Calculated properties

| formula | symmetry | method | result |
|---|---|---|---|
| N₃Ti₄ | Cmmm | r2SCAN | rms vibrational amplitude of titanium along a single axis at T = 0 K 0.038 Å; rms vibrational amplitude of nitrogen along a single axis at T = 0 K 0.049 Å |
| Cs3P6N11 | P4132 | r2SCAN | rms vibrational amplitude of cesium along a single axis at T = 0 K 0.045 Å; rms vibrational amplitude of phosphorus along a single axis at T = 0 K 0.038 Å; rms vibrational amplitude of nitrogen along a single axis at T = 0 K 0.052 Å |
| Rb3BP2 | C2/c | r²SCAN+rVV10 | rms vibrational amplitude of rubidium along a single axis at T = 0 K 0.057 Å; rms vibrational amplitude of boron along a single axis at T = 0 K 0.069 Å; rms vibrational amplitude of phosphorus along a single axis at T = 0 K 0.067 Å |
| Mg₅Pt₁₀Si₁₆ | F-43m | r2SCAN | rms vibrational amplitude of magnesium along a single axis at T = 0 K 0.060 Å; rms vibrational amplitude of platinum along a single axis at T = 0 K 0.030 Å; rms vibrational amplitude of silicon along a single axis at T = 0 K 0.047 Å |
| O₄TiV | Cm | r²SCAN+U | rms vibrational amplitude of titanium along a single axis at T = 0 K 0.039 Å; rms vibrational amplitude of vanadium along a single axis at T = 0 K 0.037 Å; rms vibrational amplitude of oxygen along a single axis at T = 0 K 0.056 Å |
| AlAsO₄ | Cmmm | r2SCAN | rms vibrational amplitude of aluminum along a single axis at T = 0 K 0.042 Å; rms vibrational amplitude of arsenic along a single axis at T = 0 K 0.030 Å; rms vibrational amplitude of oxygen along a single axis at T = 0 K 0.048 Å |
| Ba2SiO4 | P21/m | r2SCAN | rms vibrational amplitude of barium along a single axis at T = 0 K 0.039 Å; rms vibrational amplitude of silicon along a single axis at T = 0 K 0.045 Å; rms vibrational amplitude of oxygen along a single axis at T = 0 K 0.065 Å |
| BaFe₂O₈P₂ | P1 | r²SCAN+U | rms vibrational amplitude of barium along a single axis at T = 0 K 0.040 Å; rms vibrational amplitude of iron along a single axis at T = 0 K 0.043 Å; rms vibrational amplitude of phosphorus along a single axis at T = 0 K 0.040 Å; rms vibrational amplitude of oxygen along a single axis at T = 0 K 0.058 Å |
| La₆O₁₂Pt | R-3 | r2SCAN | rms vibrational amplitude of lanthanum along a single axis at T = 0 K 0.033 Å; rms vibrational amplitude of platinum along a single axis at T = 0 K 0.027 Å; rms vibrational amplitude of oxygen along a single axis at T = 0 K 0.060 Å |
| Na3Mg2P5O16 | P2/c | r2SCAN | rms vibrational amplitude of sodium along a single axis at T = 0 K 0.069 Å; rms vibrational amplitude of magnesium along a single axis at T = 0 K 0.052 Å; rms vibrational amplitude of phosphorus along a single axis at T = 0 K 0.042 Å; rms vibrational amplitude of oxygen along a single axis at T = 0 K 0.060 Å |
| Al₂Br₈Ge | C2/m | r²SCAN+rVV10 | rms vibrational amplitude of aluminum along a single axis at T = 0 K 0.058 Å; rms vibrational amplitude of germanium along a single axis at T = 0 K 0.056 Å; rms vibrational amplitude of bromine along a single axis at T = 0 K 0.058 Å |
| AuO₃Y | P2₁/m | r2SCAN | rms vibrational amplitude of yttrium along a single axis at T = 0 K 0.035 Å; rms vibrational amplitude of gold along a single axis at T = 0 K 0.028 Å; rms vibrational amplitude of oxygen along a single axis at T = 0 K 0.053 Å |